Computed values

According to MEAM (force field), MnNi7 [Fm-3m] (-2.25% biaxial strain in the (001) plane) has an energy relative to the unstrained cell of 8.564 meV/atom and a mean in-plane stress, positive in tension of -5.740 GPa. According to r2SCAN+D3(BJ), trigonal Zr2PtS6 [#164] (+1% uniaxial strain parallel to [1-100]) (remark: without LO-TO splitting) has a top optical phonon of 360 cm⁻¹. According to PBEsol, Ba6SeTe3S2 [C2] has a volume of 37.2 Å³ per atom. According to PBEsol, trigonal In2Al4P3Sb3 [#156] has a bulk modulus of 61 GPa. According to PBEsol, trigonal dimolybdenum carbide [#162] has a lowest optical phonon at the zone centre (negative if imaginary) of 131.7 cm⁻¹. At the HSE06 level, ZrPd2P2 [P-3m1] shows a density of states within about 0.2 eV of the Fermi level of 0.526 states/eV per atom, a shear modulus (Hill average) of 58.45 GPa, a Young's modulus (Hill average) of 156.1 GPa, an elastic constant C11 of 226.6 GPa, an elastic constant C12 of 101.3 GPa and an elastic constant C13 of 137.8 GPa. According to SOGGA, trigonal Na2CdSTe [#156] (applied [1-100]–[0001] shear of +2.25%) (remark: without LO-TO splitting) has a top optical phonon of 259 cm⁻¹. At the PET-OMAD-S (machine-learned potential) level, trigonal ZrSi2O6 [#162] shows an elastic constant C44 of 148.9 GPa, a Poisson's ratio (Hill average) of 0.264, a longitudinal speed of sound in a polycrystal of 9.530 km/s, a transverse speed of sound in a polycrystal of 5.396 km/s and an elastic Debye temperature of 845.6 K. At the PBEsol level, trigonal KSrRhF6 [#149] (+1.5% (11-20) biaxial strain, out-of-plane dimension fixed) shows a mean electronic relative permittivity of 2.388 and a long-wavelength refractive index (mean over directions) of 1.545. According to M11, triclinic SiGeN2O [#1] ((001) plane strained biaxially by +0.75%) has a theoretical band gap of 10.63 eV. According to HSE06, tetragonal HfTaNbAu [#139] has a density of states within about 0.4 eV of the Fermi level of 0.680 states/eV per atom, a shear modulus (Hill average) of 58.30 GPa, a Young's modulus (Hill average) of 156.9 GPa, a highest zone-centre vibration of the computed cell of 218.1 cm⁻¹, an energy of mixing from Ta2NbAu and Hf2NbAu in the P4/mmm structure of -15.78 meV/atom and a Poisson's ratio (Hill average) of 0.346. At the r2SCAN level, zinc-blende GaN [F-43m] (+2.25% uniaxial strain along [111], other dimensions held) shows a mean distance to the nearest neighbour of 1.962 Å, a shortest distance from Ga to its first shell of neighbours of 1.962 Å and a longest distance from Ga to its first shell of neighbours of 1.980 Å. At the r2SCAN level, rhombohedral Sc2Pd3Sn2 [#160] shows a density of 7.995 g/cm³, a mean distance to the nearest neighbour of 2.755 Å, a lattice constant a of 4.567 Å, a lattice constant c of 22.30 Å and a mean distance from the Sc site to its first shell of neighbours of 3.019 Å. At the r2SCAN level, Co4Ge [I4/m] shows a density of states within about 0.4 eV of the Fermi level of 0.737 states/eV per atom, a spin polarisation near the Fermi level of -55.13 %, a highest zone-centre vibration of the computed cell of 266.0 cm⁻¹ and a largest spin moment on one atom of 1.737 μB. According to PBEsol, trigonal PbSi7 [#156] (remark: without LO-TO splitting) has a top optical phonon of 473 cm⁻¹. At the LDA level, orthorhombic Ta3MoW4 [#65] shows a theoretical band gap of 0.00 eV.